{"compound": "SrGeP2", "space_group": "I-4m2", "method": "r2SCAN", "ρ_calc [g/cm^3]": 4.08, "energy above the convex hull of competing phases [meV/atom]": 192, "E_coh [eV per atom]": 3.66}
{"compound": "PaAsTe", "space_group": "I4/mmm", "method": "r2SCAN+rVV10", "ρ_calc [g/cm^3]": 9.54, "energy above the convex hull of competing phases [meV/atom]": -4, "E_coh [eV per atom]": 5.20, "total DOS at the Fermi energy [per eV per atom]": 0.74}
{"compound": "spinel Co2O4Ti", "space_group": "Fd-3m", "method": "r2SCAN+U", "ρ_calc [g/cm^3]": 5.06, "energy above the convex hull of competing phases [meV/atom]": 32, "observed": "density 5.1 g/cm³"}
{"compound": "NiAs-type CrSe", "space_group": "P6_3/mmc", "method": "r2SCAN", "ρ_calc [g/cm^3]": 5.65, "energy above the convex hull of competing phases [meV/atom]": 38, "E_coh [eV per atom]": 3.69, "total DOS at the Fermi energy [per eV per atom]": 0.32, "observed": "density 6.1 g/cm³ (hexagonal, 298 K)"}
{"compound": "ordered PbZr0.5Ti0.5O3", "space_group": "P4mm", "method": "r2SCAN+rVV10", "ρ_calc [g/cm^3]": 7.95, "energy above the convex hull of competing phases [meV/atom]": 18, "E_coh [eV per atom]": 6.10}
{"compound": "BPS4", "space_group": "I222", "method": "r2SCAN+rVV10", "ρ_calc [g/cm^3]": 2.17, "energy above the convex hull of competing phases [meV/atom]": -20, "E_coh [eV per atom]": 4.05, "observed": "density 2.12 g/cm³ (α, orthorhombic, calculated from measured lattice parameters, X-ray)"}
{"compound": "H3K2S4Sm3", "space_group": "P-3m1", "method": "r2SCAN", "ρ_calc [g/cm^3]": 4.38, "energy above the convex hull of competing phases [meV/atom]": 14}
{"compound": "PtSbSr", "space_group": "P-6m2", "method": "r2SCAN", "ρ_calc [g/cm^3]": 8.29, "E_coh [eV per atom]": 4.42, "total DOS at the Fermi energy [per eV per atom]": 0.46}